Cd3K6O in C2/m, #12
functional: PBEsol
lowest optical phonon frequency at Γ (imaginary shown as negative): 11.49 cm^-1

MgHfRhGa in F-43m
functional: LDA
density of states N(E) averaged over approximately E_F ± 0.2 eV: 0.484 states/eV per atom
mean magnitude of the group velocity on the Fermi surface: 4.613 10⁵ m/s